DFT (r2SCAN) predicts that TiNiSb (F$\bar{4}$3m, cubic) has a formation energy of -0.56 eV per atom.

DFT (r2SCAN) predicts that Fe2DySiC (Cmcm) has a formation energy of -0.46 eV per atom.

DFT (r2SCAN) predicts that a random alloy of CuIn0.5B0.5S2 (I-42d) has a formation energy of -0.47 eV per atom.

DFT (r2SCAN) gives a randomly substituted solid solution of Ru$_x$Cr$_{1-x}$Si (x = 0.5) (P2$_1$3, cubic) a formation energy of -0.43 eV per atom.

DFT (r2SCAN) predicts that HfZr$_2$N (Cmc2$_1$, orthorhombic) has a formation energy of -1.03 eV per atom.

r2SCAN+rVV10 predicts that TiSnTe$_4$ (P2/m, monoclinic) has a formation energy of -0.46 eV per atom.

DFT (r2SCAN) predicts that CaP$_3$ (P$\bar{1}$, triclinic) has a formation energy of -0.75 eV per atom.

DFT (r2SCAN) gives a randomly substituted solid solution of Ba$_x$Sr$_{1-x}$O (x = 0.369) (Fm$\bar{3}$m, cubic) a formation energy of -2.87 eV per atom.